DFT results

According to PET-OMat-S (machine-learned potential), MgGeSi₂N₄ (I-4, no. 82) has a mean atomic volume of 12 Å^3/atom. At the PBEsol level, half-Heusler YPtBi (-4.5% (111) biaxial strain, out-of-plane dimension fixed) shows a lowest zone-centre optic mode frequency (negative when imaginary) of 133.7 cm^-1. At the HSE03 level, CoMgV₄O₈ (F-43m, no. 216) (at the lattice parameters of CoMgCr₄O₈) shows a magnetic moment of 0.8 Bohr magnetons per atom. According to PET-OMAD-S+D3(BJ) (machine-learned potential), LiBr (P63/mmc) has an arithmetic mean of the Voigt and Reuss shear moduli of 20.80 GPa, a Young's modulus (Voigt–Reuss–Hill average) of 50.98 GPa, a total energy with respect to the NaCl-type structure of 7.01 meV per atom, a Poisson's ratio (Voigt–Reuss–Hill average) of 0.226, a polycrystalline longitudinal elastic wave velocity vl of 3.891 km s⁻¹ and a transverse wave speed cT in a polycrystalline solid of 2.316 km s⁻¹. When LiBr (Fm-3m) is measured, the longitudinal speed of sound is 3.62 km/s (298 K). When LiBr (NaCl structure, Fm-3m) is measured, the Young's modulus is 37.67 GPa (polycrystal, 298 K, Voigt-Reuss-Hill average of single-crystal constants, from single-crystal elastic constants) and the transverse speed of sound is 2.072 km/s (polycrystal, derived from elastic constants and density, VRH average). When LiBr (rock salt, Fm-3m) is measured, the shear modulus is 14.7 GPa (300 K, Hill average of single-crystal elastic constants, ultrasonic pulse) and the Poisson's ratio is 0.253 (295 K, Hill average of single-crystal elastic constants, ultrasonic pulse).